Calculated properties

Q: What does r2SCAN on a learned potential's paths give for copper vacancy (V_{Cu}) diffusion in SrCuSbOSe2 [#11] (ion charge: 1, path: the easiest)?
A: The migration barrier is 0.39 eV.

Task: estimate the RPA+ on HSE06's orbitals result for C_{i} diffusion in zinc blende ZnTe (doubly negative) (remark: this method missed its lab check).
Answer: activation energy for 3D migration 1.00 eV